{"compound": "hexagonal La2O3", "space_group": "P-3m1", "system": "Y on La's site next to a vacancy of O, in its lowest form at each charge", "method": "r2SCAN", "remark": "not checked against measurements", "lowest principal value of the elastic dipole tensor for q = +2, EF = E_VBM (positive = expansive) [eV]": -7.2, "intermediate principal value of the force dipole tensor (elastic dipole, positive for dilation of the crystal) in the +2 charge state, EF at the valence band top [eV]": -7.2, "maximum principal elastic dipole, charge +2, EF − E_VBM = 0 (positive for expansion) [eV]": 1.2}
{"compound": "4H-CSi", "system": "Ti_Si-N_i, in its lowest form at each charge", "method": "HSE06", "remark": "the spin is unsure; not checked against measurements", "lowest principal value of the elastic dipole tensor for q = +1, EF = E_VBM (positive = expansive) [eV]": 13.5, "intermediate principal value of the force dipole tensor (elastic dipole, positive for dilation of the crystal) in the +1 charge state, EF at the valence band top [eV]": 15.8, "maximum principal elastic dipole, charge +1, EF − E_VBM = 0 (positive for expansion) [eV]": 30.0}
{"compound": "α-quartz GeO2", "space_group": "P3121", "system": "Mg on Ge's site, in its lowest form at each charge", "method": "r2SCAN", "remark": "the supercell may bias an open shell's anisotropy; not checked against measurements", "lowest principal value of the elastic dipole tensor for q = -1, EF = E_VBM (positive = expansive) [eV]": -2.7, "intermediate principal value of the force dipole tensor (elastic dipole, positive for dilation of the crystal) in the -1 charge state, EF at the valence band top [eV]": 0.7, "maximum principal elastic dipole, charge -1, EF − E_VBM = 0 (positive for expansion) [eV]": 5.2}
{"compound": "cubic Y2O3", "space_group": "Ia-3", "system": "Ge on Y's site next to Zr on Y's site, in its lowest form at each charge", "method": "DD-r2SCAN", "remark": "not checked against measurements", "lowest principal value of the elastic dipole tensor for q = -2, EF = E_VBM (positive = expansive) [eV]": -2.3, "intermediate principal value of the force dipole tensor (elastic dipole, positive for dilation of the crystal) in the -2 charge state, EF at the valence band top [eV]": 7.6, "maximum principal elastic dipole, charge -2, EF − E_VBM = 0 (positive for expansion) [eV]": 9.0}
{"compound": "β-Ga2O3", "system": "In_Ga-Ga_i, in its lowest form at each charge", "method": "r2SCAN", "remark": "not checked against measurements", "lowest principal value of the elastic dipole tensor for q = +1, EF = E_VBM (positive = expansive) [eV]": 29.4, "intermediate principal value of the force dipole tensor (elastic dipole, positive for dilation of the crystal) in the +1 charge state, EF at the valence band top [eV]": 31.2, "maximum principal elastic dipole, charge +1, EF − E_VBM = 0 (positive for expansion) [eV]": 37.4}
{"compound": "C", "space_group": "Fd-3m, #227", "system": "S_C-V_C, in its lowest form at each charge", "method": "HSE06", "lowest principal value of the elastic dipole tensor for q = -1, EF = E_VBM (positive = expansive) [eV]": -17.2, "intermediate principal value of the force dipole tensor (elastic dipole, positive for dilation of the crystal) in the -1 charge state, EF at the valence band top [eV]": 20.3, "maximum principal elastic dipole, charge -1, EF − E_VBM = 0 (positive for expansion) [eV]": 20.3}
{"compound": "monoclinic HfO2", "space_group": "P21/c", "system": "C on O's site next to Ta on Hf's site, in its lowest form at each charge", "method": "DD-r2SCAN", "remark": "the supercell may bias an open shell's anisotropy; not checked against measurements", "lowest principal value of the elastic dipole tensor for q = -2, EF = E_VBM (positive = expansive) [eV]": 2.5, "intermediate principal value of the force dipole tensor (elastic dipole, positive for dilation of the crystal) in the -2 charge state, EF at the valence band top [eV]": 6.2, "maximum principal elastic dipole, charge -2, EF − E_VBM = 0 (positive for expansion) [eV]": 15.0}
{"compound": "HfSiO4", "space_group": "I41/amd", "system": "P on Si's site next to Ti on Hf's site, in its lowest form at each charge", "method": "r2SCAN", "remark": "the supercell may bias an open shell's anisotropy; not checked against measurements", "lowest principal value of the elastic dipole tensor for q = -1, EF = E_VBM (positive = expansive) [eV]": 2.4, "intermediate principal value of the force dipole tensor (elastic dipole, positive for dilation of the crystal) in the -1 charge state, EF at the valence band top [eV]": 3.4, "maximum principal elastic dipole, charge -1, EF − E_VBM = 0 (positive for expansion) [eV]": 5.8}
{"compound": "cassiterite (O2Sn)", "system": "Ga_Sn-In_Sn, in its lowest form at each charge", "method": "HSE06", "remark": "the pair may not be bound; not checked against measurements", "lowest principal value of the elastic dipole tensor for q = -2, EF = E_VBM (positive = expansive) [eV]": 0.2, "intermediate principal value of the force dipole tensor (elastic dipole, positive for dilation of the crystal) in the -2 charge state, EF at the valence band top [eV]": 0.6, "maximum principal elastic dipole, charge -2, EF − E_VBM = 0 (positive for expansion) [eV]": 3.5}
{"compound": "monoclinic O2Zr", "system": "Ca_Zr-V_O, in its lowest form at each charge", "method": "r2SCAN", "remark": "the supercell may bias an open shell's anisotropy; not checked against measurements", "lowest principal value of the elastic dipole tensor for q = -1, EF = E_VBM (positive = expansive) [eV]": 3.7, "intermediate principal value of the force dipole tensor (elastic dipole, positive for dilation of the crystal) in the -1 charge state, EF at the valence band top [eV]": 5.2, "maximum principal elastic dipole, charge -1, EF − E_VBM = 0 (positive for expansion) [eV]": 10.8}
{"compound": "alpha-quartz SiO2", "space_group": "P3221", "system": "N on O's site next to interstitial Li, in its lowest form at each charge", "method": "r2SCAN", "remark": "not checked against measurements", "minimum principal component of the elastic dipole tensor for q = 0 (positive = expansive) [eV]": 0.7, "P2 (q = 0), elastic dipole tensor eigenvalue with P1 ≤ P2 ≤ P3 (positive for expansion) [eV]": 2.1, "maximum eigenvalue of the elastic dipole tensor Pij for q = 0 (positive = expansive) [eV]": 5.2}
{"compound": "CuAu-type In0.5Ga0.5As", "system": "Sb_Ga, an ordered alloy, in its lowest form at each charge", "method": "r2SCAN", "remark": "not checked against measurements", "lowest principal value of the elastic dipole tensor for q = +2, EF = E_VBM (positive = expansive) [eV]": 4.3, "intermediate principal value of the force dipole tensor (elastic dipole, positive for dilation of the crystal) in the +2 charge state, EF at the valence band top [eV]": 9.3, "maximum principal elastic dipole, charge +2, EF − E_VBM = 0 (positive for expansion) [eV]": 9.3}
{"compound": "HfZrO4", "space_group": "Pc", "system": "Sc on Hf's site next to Sc on Hf's site, an ordered alloy, in its lowest form at each charge", "method": "DD-r2SCAN", "remark": "the pair may not be bound; not checked against measurements", "lowest principal value of the elastic dipole tensor for q = -2, EF = E_VBM (positive = expansive) [eV]": -1.3, "intermediate principal value of the force dipole tensor (elastic dipole, positive for dilation of the crystal) in the -2 charge state, EF at the valence band top [eV]": 5.7, "maximum principal elastic dipole, charge -2, EF − E_VBM = 0 (positive for expansion) [eV]": 6.5}
{"compound": "ZrSiO4", "space_group": "I41/amd", "system": "interstitial N, in the lowest form on its migration path", "method": "PBEsol", "remark": "not checked against measurements", "lowest principal value of the elastic dipole tensor for q = +3, EF = E_VBM (positive = expansive) [eV]": 2.5, "intermediate principal value of the force dipole tensor (elastic dipole, positive for dilation of the crystal) in the +3 charge state, EF at the valence band top [eV]": 12.3, "maximum principal elastic dipole, charge +3, EF − E_VBM = 0 (positive for expansion) [eV]": 18.0}
{"compound": "AlN", "system": "Ca_Al-Ge_Al, in its lowest form at each charge", "method": "HSE06", "remark": "not checked against measurements", "minimum principal component of the elastic dipole tensor for q = 0 (positive = expansive) [eV]": 14.1, "P2 (q = 0), elastic dipole tensor eigenvalue with P1 ≤ P2 ≤ P3 (positive for expansion) [eV]": 17.7, "maximum eigenvalue of the elastic dipole tensor Pij for q = 0 (positive = expansive) [eV]": 19.3}
{"compound": "MgO", "system": "Ti_Mg-V_Mg, in its lowest form at each charge", "method": "HSE06", "remark": "not checked against measurements", "minimum principal component of the elastic dipole tensor for q = 0 (positive = expansive) [eV]": -0.5, "P2 (q = 0), elastic dipole tensor eigenvalue with P1 ≤ P2 ≤ P3 (positive for expansion) [eV]": 1.1, "maximum eigenvalue of the elastic dipole tensor Pij for q = 0 (positive = expansive) [eV]": 2.3}